1. bare, unpassivated (110) RuAl, surface Ru atom (bonded to 6 Al and 4 Ru, and to O of the adsorbate; 0.2 Å above the adsorbate-free surface's top heavy atom; one of 2 alike) beside intact adsorbed O2, areal coverage of 1.00 per square nanometer: r2SCAN ΔSCF on r2SCAN+rVV10 geometries (remark: its lab check passed, but had no case like this; at best metastable, as a reacted form is lower) XPS chemical shift of Ru 3d5/2 from the substrate component 0.62 eV, initial-state contribution to the Ru 3d5/2 core-level shift relative to the substrate peak 0.72 eV, final-state (screening) contribution to the Ru 3d5/2 binding energy shift from the substrate line -0.10 eV